When a (201)-oriented LuBiS3 surface in Pnma is calculated with r2SCAN, the E_surf is 0.57 J/m^2. We ran r2SCAN+rVV10 on a (110)-oriented Sr2GaGeO6 surface in Fm-3m and found that its E_surf is 1.29 J/m^2. We ran r2SCAN on a (001)-oriented Ruddlesden-Popper strontium orthotitanate surface and found that its E_surf is 0.76 J/m^2. We ran r2SCAN+rVV10 on a (102)-oriented Be2GeSiN4 surface in I-4 (remark: may be polar) and found that its E_surf is 2.90 J/m^2. When a (010)-oriented MgGa6Al5Nb3O24 surface in Cm is calculated with r2SCAN, the E_surf is 1.69 J/m^2. We ran PBEsol on a (201)-oriented Nb6AlSn surface in Pm-3 and found that its E_surf is 2.18 J/m^2. We ran r2SCAN on the (12-32) surface of Ag3Mg2In3S8 in R-3m and found that its E_surf is 0.49 J/m^2. When the (101) surface of epsilon-Ti2N in P42/mnm is calculated with r2SCAN, the E_surf is 2.75 J/m^2. When the (111) surface of Na2SnS3 in C2/m is calculated with r2SCAN+rVV10, the E_surf is 0.56 J/m^2. We ran r2SCAN on a (001)-oriented Sc6O5N surface in P4/mmm and found that its E_surf is 1.03 J/m^2. When a (201)-oriented Ga3Al3O8 surface in Cm is calculated with r2SCAN, the E_surf is 1.15 J/m^2. When a (102)-oriented Ga4Sb3As surface in I-42m is calculated with r2SCAN+rVV10, the E_surf is 0.71 J/m^2. When a (112)-oriented YB2C2 surface in I4/mcm is calculated with r2SCAN, the E_surf is 1.71 J/m^2. When a (211)-oriented TaMoRe2 surface in Fm-3m is calculated with r2SCAN, the E_surf is 3.25 J/m^2. We ran r2SCAN on a (311)-oriented calcium indium sulfide surface in Fd-3m and found that its E_surf is 0.51 J/m^2. When the (110) surface of Sc3Os4In in Im-3m is calculated with r2SCAN, the E_surf is 1.68 J/m^2. When a (311)-oriented Ba2NiTeO6 surface in Fm-3m is calculated with r2SCAN+U, the E_surf is 1.16 J/m^2. We ran r2SCAN on a (100)-oriented Mo2TcSi surface in P42/mmc and found that its E_surf is 2.48 J/m^2. We ran r2SCAN on a (221)-oriented SnGe3O8 surface in Cmmm and found that its E_surf is 1.30 J/m^2. We ran r2SCAN on a (320)-oriented GeSi3 surface in Pna21 and found that its E_surf is 1.36 J/m^2. When a (001)-oriented perovskite lanthanum lutetium oxide surface is calculated with r2SCAN, the E_surf is 1.30 J/m^2. We ran PBEsol on a (110)-oriented Ti2NbN4 surface in Cmmm and found that its E_surf is 1.35 J/m^2. When a (10-12)-oriented Ti4GeN3 surface in P63/mmc is calculated with r2SCAN+rVV10, the E_surf is 2.23 J/m^2. When the (0001) surface of Ti5InGaC3 in R3m is calculated with PBEsol, the E_surf is 1.80 J/m^2. We ran r2SCAN+rVV10 on a (10-12)-oriented LiSrP surface in P63/mmc and found that its E_surf is 0.93 J/m^2. When a (001)-oriented NaCaPbInSe4 surface in Imma is calculated with r2SCAN, the E_surf is 0.33 J/m^2. When a (001)-oriented Al3SiP2ON7 surface in Pm is calculated with r2SCAN (remark: may be polar), the E_surf is 1.95 J/m^2. We ran r2SCAN+rVV10 on a (10-12)-oriented Ba2PtIn2BiAs2 surface in P3m1 and found that its E_surf is 0.73 J/m^2. When the (111) surface of K2Tl2Al3Si3O12Cl in P23 is calculated with r2SCAN, the E_surf is 1.07 J/m^2. We ran r2SCAN+rVV10 on a (110)-oriented Li3TaTe4 surface in P-43m (remark: perhaps lowered by a distortion) and found that its E_surf is 0.30 J/m^2. When a (100)-oriented Sc2TiS5 surface in C2 is calculated with r2SCAN, the E_surf is 0.23 J/m^2. We ran r2SCAN on a (010)-oriented MgZn2O3 surface in Imm2 and found that its E_surf is 1.17 J/m^2.